Simulation summary

| Crystal | Space group | Method | Cell volume per atom [Å³/atom] |
|---|---|---|---|
| FePd6Pt | Fm-3m | r2SCAN | 15 |